First-principles data

compound, system, theory, remark, result
bare silicon (100) with p(2×2) dimer buckling, "one impact of a neutral 5 eV F atom, normal incidence, impact parameter 1.79 Å to a topmost Si and 0.84 Å to a second Si 1.4 Å below the top, T = 0 K", r²SCAN+rVV10 on r²SCAN geometries, "not checked against measurements; one trajectory, not a mean; too near zero to tell its sign", "long-term energy change, relaxed F-bearing slab and sputtered species at rest, relative to the intact slab plus the free F projectile -0.73 eV"
protolytic elimination of HCl from WCl3I3 + HI to form WCl2I4 in the gas phase, -, ωB97X-D3(BJ), -, r(W–Cl) of the reacting bond in the first reactant 2.28 Å; Mayer's bond order for the reacting tungsten-chlorine bond in the first-listed reactant 1.13; Hirshfeld atomic charge on tungsten in reactant 1 0.42 e; internuclear distance of the reacting H–I bond in the second reactant 1.61 Å; MBO(H–I) for the reacting bond in the second reactant 0.99